DFT results

formula & system & functional & remark & result \\
\hline
bare Cu(110) & ordered monolayer of the carboxylic acid C13H26O2 (R-COOH → RCOO* + ½ H2, R = dodecyl) & rev-vdW-DF2 & this kind of calculation missed its lab check & grafting density giving the lowest per-molecule energy (of 3.72, 4.46 and 5.58) 4.46 molecules/nm² \\
bare rutile SnO2(110) & ordered monolayer of the thiol C11H24S (R-SH → RS* + H*, R = undecyl, H* on a surface anion) & BEEF-vdW on rev-vdW-DF2 geometries & this kind of calculation missed its lab check; sensitive to the slab's thickness & grafting density giving the lowest per-molecule energy (of 2.33, 3.11 and 4.66) 2.33 molecules/nm² \\
uncoated RuAl(110) substrate & ordered monolayer of the thiol C11H25NS (R-SH → RS* + ½ H2, R = 11-aminoundecyl) & optB88-vdW on rev-vdW-DF2 geometries & this kind of calculation missed its lab check; r2SCAN+rVV10's magnetism here may be an artefact & grafting density giving the lowest per-molecule energy (of 3.19, 3.99 and 5.32) 3.99 molecules/nm² \\
adsorbate-free Ir(111) surface & ordered monolayer of the alcohol C18H38O (R-OH → RO* + ½ H2, R = octadecyl) & r2SCAN+rVV10 on rev-vdW-DF2 geometries & this kind of calculation missed its lab check & grafting density giving the lowest per-molecule energy (of 3.93, 4.49 and 5.24) 3.93 molecules/nm² \\
bare tetragonal SrTiO3(001), SrO-ended & ordered monolayer of the phosphonic acid C8H19O3P (R-PO(OH)2 → RPO3H* + H*, R = octyl, H* on a surface anion) & optB88-vdW on rev-vdW-DF2 geometries & this kind of calculation missed its lab check; at one density or more, protons moved, so the layer isn't quite the equation's product; at one density or more, includes a rearrangement of the surface & grafting density giving the lowest per-molecule energy (of 2.2, 3.3 and 4.95) 2.20 molecules/nm² \\
bare wurtzite ZnO(10$\bar{1}$0) & ordered monolayer of the phosphonic acid C2H7O3P (R-PO(OH)2 → RPO3H* + H*, R = ethyl, H* on a surface anion) & BEEF-vdW on rev-vdW-DF2 geometries & this kind of calculation missed its lab check; at one density or more, a proton has passed between the heads, so the equation gives their average form; at one density or more, protons moved, so the layer isn't quite the equation's product & grafting density giving the lowest per-molecule energy (of 2.39, 2.98 and 3.98) 2.39 molecules/nm² \\
uncoated GaN(10$\bar{1}$0) substrate & ordered monolayer of the thiol C12H23F3S (R-SH → RS* + H*, R = 12,12,12-trifluorododecyl, H* on a surface anion) & r2SCAN+rVV10 on rev-vdW-DF2 geometries & this kind of calculation missed its lab check & grafting density giving the lowest per-molecule energy (of 2.43, 3.04 and 4.06) 3.04 molecules/nm² \\
bare rutile TiO$_2$(110) & ordered monolayer of the amine C6H7N (R-NH2 → RNH2*, R = phenyl) & r2SCAN+rVV10 on rev-vdW-DF2 geometries & this kind of calculation missed its lab check; sensitive to the slab's thickness; at one density or more, not every molecule is bonded to the surface & grafting density giving the lowest per-molecule energy (of 2.61, 3.49 and 5.23) 2.61 molecules/nm² \\
adsorbate-free Al(111) surface & ordered monolayer of the phosphonic acid C10H6F17O3P (R-PO(OH)2 → RPO3* + H2, R = 1H,1H,2H,2H-perfluorodecyl) & r2SCAN+rVV10 on rev-vdW-DF2 geometries & this kind of calculation missed its lab check & grafting density giving the lowest per-molecule energy (of 2.42, 2.9 and 3.63) 3.63 molecules/nm² \\
adsorbate-free Au(111) surface & ordered monolayer of the amine C18H39N (R-NH2 → RNH2*, R = octadecyl) & optB88-vdW on rev-vdW-DF2 geometries & this kind of calculation missed its lab check; without the herringbone reconstruction; at one density or more, not every molecule is bonded to the surface & grafting density giving the lowest per-molecule energy (of 3.92, 4.58 and 5.49) 5.49 molecules/nm² \\
uncoated AlN(10$\bar{1}$0) substrate & ordered monolayer of the sulfonic acid C8H18O3S (R-SO3H → RSO3* + H*, R = octyl, H* on a surface anion) & rev-vdW-DF2 & this kind of calculation missed its lab check & grafting density giving the lowest per-molecule energy (of 2.59, 3.24 and 4.32) 3.24 molecules/nm² \\
clean (001) surface of monoclinic WO$_3$ & ordered monolayer of the carboxylic acid C7HF5O2 (R-COOH → RCOO* + H*, R = pentafluorophenyl, H* on a surface anion) & rev-vdW-DF2 & this kind of calculation missed its lab check; at one density or more, protons moved, so the layer isn't quite the equation's product & packing density with the lower energy per molecule (1.84 vs. 3.69) 1.84 molecules/nm² \\